{"compound": "gas-phase dissociation CF3C≡CH → CF2CCH + F", "system": "parent molecule: 3,3,3-trifluoropropyne", "method": "ωB97M-V//ωB97X-D3(BJ)", "remark": "not checked against measurements", "bond dissociation energy at 0 K [eV]": 4.96}
{"compound": "gas-phase dissociation GaMe2(Me-amd) → GaMe2 + Me-amd", "system": "Me-amd: N,N'-dimethylacetamidinato", "method": "r2SCAN-D4//ωB97X-D3(BJ)", "remark": "not checked against measurements", "bond dissociation energy at 0 K [eV]": 3.96}
{"compound": "reaction WOCl₂(g) → WCl₂(g) + O(g)", "method": "PBE0-D3(BJ)//ωB97X-D3(BJ)", "remark": "not checked against measurements; a ground state's spin is unsure", "bond dissociation energy at 0 K [eV]": 7.49}
{"compound": "NbO → Nb + O (gas phase)", "method": "ωB97M-V//ωB97X-D3(BJ)", "remark": "not checked against measurements; unsure, as CCSD(T) disagrees", "bond dissociation energy at 0 K [eV]": 7.38}